Relaxed structures from a DFT study of C on S's site next to C on S's site in MoS2 (P63/mmc); 2H polytype, at the measured lattice

They can include metastable forms, forms that only their symmetry keeps from distorting, and reference structures, such as a clean host or a free molecule. Many lattices were held, and may come from another functional. Learned potentials proposed many of the starting structures, and made any amorphous part.

A supercell with the defect (2 C, 24 Mo and 46 S atoms, charge -1, net moment 1 μB), relaxed in r2SCAN:
72
Lattice="0 10.9777 0 9.507 -5.4889 0 -3.169 0 -12.324" pbc="T T T"
S 3.172 -1.833 -10.807
S -1.589 0.923 -10.807
S 1.586 0.913 -10.786
S 4.758 0.907 -10.807
S -0.009 3.656 -10.807
S 3.167 3.657 -10.802
S 6.335 3.662 -10.784
S -1.594 6.396 -10.807
S 1.577 6.402 -10.786
S 4.751 6.41 -10.807
S -0.004 9.147 -10.803
C 6.335 -1.834 -10.085
Mo 6.333 -3.678 -9.244
Mo 1.575 -0.93 -9.243
Mo 4.737 -0.912 -9.244
Mo -0.005 1.829 -9.243
Mo 3.176 1.837 -9.243
Mo 6.334 1.821 -9.243
Mo -1.575 4.577 -9.244
Mo 1.586 4.56 -9.243
Mo 4.735 4.575 -9.243
Mo -0.014 7.326 -9.243
Mo 3.167 7.318 -9.243
Mo -1.573 10.065 -9.244
C 6.335 -1.835 -8.403
S 3.172 -1.833 -7.68
S -1.589 0.922 -7.68
S 1.586 0.912 -7.701
S 4.758 0.906 -7.68
S -0.009 3.655 -7.68
S 3.167 3.657 -7.685
S 6.336 3.661 -7.703
S -1.594 6.394 -7.68
S 1.577 6.401 -7.7
S 4.752 6.41 -7.68
S -0.004 9.146 -7.684
S 6.34 -3.651 -4.636
S 1.586 -0.91 -4.635
S 4.759 -0.913 -4.637
S 7.919 -0.912 -4.638
S 0 1.833 -4.637
S 3.17 1.834 -4.634
S 6.34 1.833 -4.635
S 1.587 4.579 -4.637
S 4.755 4.579 -4.634
S 7.924 4.578 -4.634
S 0.002 7.322 -4.635
S 3.172 7.323 -4.636
Mo 7.925 -4.568 -3.08
Mo 3.172 -1.825 -3.082
Mo 6.342 -1.825 -3.076
Mo 1.585 0.921 -3.081
Mo 4.755 0.919 -3.081
Mo 7.925 0.917 -3.081
Mo 0.001 3.664 -3.086
Mo 3.17 3.664 -3.079
Mo 6.34 3.663 -3.081
Mo 1.587 6.408 -3.081
Mo 4.757 6.409 -3.081
Mo 0.002 9.152 -3.081
S 6.341 -3.655 -1.524
S 1.586 -0.91 -1.528
S 4.754 -0.91 -1.526
S 7.929 -0.912 -1.524
S 0.001 1.839 -1.525
S 3.169 1.834 -1.526
S 6.34 1.833 -1.527
S 1.582 4.577 -1.525
S 4.755 4.578 -1.526
S 7.924 4.579 -1.527
S 0.002 7.322 -1.526
S 3.171 7.323 -1.527

A supercell with the defect (2 C, 24 Mo and 46 S atoms, charge -1, net moment 1 μB), relaxed in HSE06:
72
Lattice="0 10.9777 0 9.507 -5.4889 0 -3.169 0 -12.324" pbc="T T T"
S 3.169 -1.834 -10.791
S -1.589 0.919 -10.791
S 1.585 0.911 -10.77
S 4.755 0.906 -10.791
S -0.008 3.654 -10.791
S 3.166 3.656 -10.786
S 6.334 3.659 -10.767
S -1.593 6.395 -10.791
S 1.577 6.4 -10.77
S 4.749 6.406 -10.791
S -0.005 9.145 -10.786
C 6.334 -1.836 -10.076
Mo 6.333 -3.676 -9.244
Mo 1.574 -0.93 -9.244
Mo 4.739 -0.915 -9.244
Mo -0.007 1.828 -9.244
Mo 3.175 1.836 -9.244
Mo 6.334 1.818 -9.244
Mo -1.579 4.574 -9.244
Mo 1.586 4.559 -9.244
Mo 4.735 4.572 -9.244
Mo -0.014 7.325 -9.244
Mo 3.167 7.317 -9.244
Mo -1.575 10.062 -9.244
C 6.334 -1.836 -8.411
S 3.169 -1.835 -7.696
S -1.589 0.918 -7.697
S 1.585 0.911 -7.717
S 4.755 0.906 -7.697
S -0.008 3.654 -7.696
S 3.166 3.655 -7.701
S 6.334 3.658 -7.72
S -1.593 6.394 -7.697
S 1.577 6.4 -7.717
S 4.75 6.406 -7.697
S -0.005 9.145 -7.701
S 6.341 -3.65 -4.619
S 1.587 -0.909 -4.618
S 4.76 -0.911 -4.62
S 7.921 -0.91 -4.621
S 0.001 1.835 -4.621
S 3.171 1.836 -4.618
S 6.34 1.834 -4.619
S 1.588 4.58 -4.62
S 4.756 4.58 -4.618
S 7.925 4.58 -4.618
S 0.003 7.324 -4.618
S 3.173 7.325 -4.619
Mo 7.925 -4.567 -3.08
Mo 3.173 -1.823 -3.082
Mo 6.342 -1.823 -3.076
Mo 1.586 0.922 -3.08
Mo 4.756 0.92 -3.081
Mo 7.926 0.919 -3.081
Mo 0.002 3.666 -3.085
Mo 3.171 3.666 -3.079
Mo 6.341 3.665 -3.08
Mo 1.588 6.409 -3.081
Mo 4.758 6.411 -3.08
Mo 0.003 9.153 -3.081
S 6.342 -3.653 -1.54
S 1.587 -0.909 -1.544
S 4.755 -0.908 -1.542
S 7.93 -0.91 -1.54
S 0.002 1.84 -1.542
S 3.17 1.836 -1.542
S 6.34 1.835 -1.543
S 1.583 4.579 -1.542
S 4.756 4.58 -1.542
S 7.925 4.58 -1.543
S 0.003 7.323 -1.542
S 3.172 7.325 -1.543

A supercell with the defect (2 C, 24 Mo and 46 S atoms, charge -1, net moment 1 μB), relaxed in PBEsol:
72
Lattice="0 10.9777 0 9.507 -5.4889 0 -3.169 0 -12.324" pbc="T T T"
S 3.164 -1.837 -10.803
S -1.589 0.914 -10.803
S 1.584 0.908 -10.782
S 4.753 0.905 -10.803
S -0.006 3.652 -10.803
S 3.165 3.652 -10.801
S 6.333 3.657 -10.78
S -1.593 6.394 -10.803
S 1.575 6.397 -10.782
S 4.747 6.401 -10.804
S -0.007 9.142 -10.801
C 6.332 -1.839 -10.077
Mo 6.331 -3.69 -9.244
Mo 1.57 -0.935 -9.244
Mo 4.727 -0.913 -9.244
Mo -0.008 1.824 -9.244
Mo 3.174 1.834 -9.244
Mo 6.332 1.817 -9.244
Mo -1.57 4.576 -9.244
Mo 1.586 4.554 -9.244
Mo 4.731 4.569 -9.244
Mo -0.016 7.323 -9.244
Mo 3.165 7.313 -9.244
Mo -1.574 10.059 -9.244
C 6.332 -1.84 -8.412
S 3.165 -1.837 -7.684
S -1.59 0.913 -7.685
S 1.584 0.908 -7.705
S 4.753 0.904 -7.685
S -0.007 3.651 -7.684
S 3.165 3.652 -7.687
S 6.333 3.656 -7.708
S -1.593 6.393 -7.685
S 1.575 6.397 -7.705
S 4.748 6.401 -7.684
S -0.007 9.141 -7.687
S 6.342 -3.648 -4.629
S 1.588 -0.907 -4.632
S 4.76 -0.907 -4.63
S 7.922 -0.906 -4.633
S 0.002 1.838 -4.635
S 3.173 1.838 -4.631
S 6.341 1.837 -4.632
S 1.59 4.583 -4.635
S 4.758 4.584 -4.631
S 7.926 4.583 -4.631
S 0.004 7.327 -4.632
S 3.176 7.329 -4.632
Mo 7.927 -4.564 -3.08
Mo 3.174 -1.82 -3.08
Mo 6.343 -1.82 -3.075
Mo 1.587 0.925 -3.082
Mo 4.757 0.924 -3.079
Mo 7.928 0.923 -3.081
Mo 0.004 3.669 -3.086
Mo 3.173 3.669 -3.081
Mo 6.342 3.668 -3.08
Mo 1.59 6.413 -3.082
Mo 4.759 6.414 -3.078
Mo 0.004 9.156 -3.08
S 6.344 -3.65 -1.525
S 1.587 -0.905 -1.53
S 4.756 -0.905 -1.527
S 7.931 -0.906 -1.528
S 0.004 1.842 -1.531
S 3.17 1.84 -1.529
S 6.342 1.838 -1.529
S 1.586 4.583 -1.531
S 4.757 4.582 -1.529
S 7.926 4.583 -1.529
S 0.005 7.326 -1.529
S 3.172 7.328 -1.529

A supercell with the defect (2 C, 24 Mo and 46 S atoms, charge -1, net moment 1 μB), relaxed in RPBE:
72
Lattice="0 10.9777 0 9.507 -5.4889 0 -3.169 0 -12.324" pbc="T T T"
S 3.17 -1.838 -10.82
S -1.588 0.918 -10.82
S 1.586 0.908 -10.799
S 4.757 0.903 -10.82
S -0.009 3.651 -10.82
S 3.166 3.653 -10.816
S 6.335 3.658 -10.796
S -1.594 6.392 -10.82
S 1.575 6.397 -10.799
S 4.749 6.405 -10.821
S -0.005 9.142 -10.816
C 6.334 -1.839 -10.097
Mo 6.332 -3.686 -9.244
Mo 1.574 -0.935 -9.243
Mo 4.733 -0.915 -9.244
Mo -0.005 1.824 -9.243
Mo 3.176 1.833 -9.243
Mo 6.333 1.817 -9.243
Mo -1.573 4.574 -9.244
Mo 1.585 4.554 -9.243
Mo 4.733 4.571 -9.244
Mo -0.016 7.322 -9.243
Mo 3.165 7.313 -9.243
Mo -1.573 10.061 -9.244
C 6.334 -1.84 -8.391
S 3.17 -1.838 -7.666
S -1.589 0.917 -7.667
S 1.586 0.907 -7.688
S 4.757 0.902 -7.667
S -0.009 3.65 -7.666
S 3.166 3.652 -7.671
S 6.335 3.658 -7.691
S -1.595 6.391 -7.667
S 1.576 6.396 -7.688
S 4.749 6.405 -7.667
S -0.005 9.142 -7.671
S 6.341 -3.646 -4.65
S 4.761 -0.908 -4.652
S 7.92 -0.908 -4.652
S 1.586 -0.906 -4.648
S 0.001 1.838 -4.65
S 3.17 1.839 -4.647
S 6.341 1.837 -4.648
S 1.587 4.583 -4.649
S 4.755 4.583 -4.647
S 7.925 4.583 -4.647
S 0.003 7.326 -4.647
S 3.173 7.328 -4.649
Mo 7.926 -4.563 -3.08
Mo 3.174 -1.82 -3.083
Mo 6.343 -1.82 -3.077
Mo 1.585 0.926 -3.08
Mo 4.756 0.923 -3.082
Mo 7.926 0.921 -3.081
Mo 0.002 3.669 -3.085
Mo 3.171 3.669 -3.079
Mo 6.341 3.668 -3.081
Mo 1.588 6.412 -3.08
Mo 4.758 6.414 -3.081
Mo 0.003 9.156 -3.081
S 6.342 -3.65 -1.511
S 1.587 -0.906 -1.515
S 4.756 -0.906 -1.514
S 7.93 -0.908 -1.51
S 0.002 1.844 -1.511
S 3.17 1.839 -1.513
S 6.34 1.837 -1.515
S 1.582 4.581 -1.511
S 4.756 4.583 -1.513
S 7.925 4.583 -1.514
S 0.003 7.326 -1.513
S 3.172 7.328 -1.515
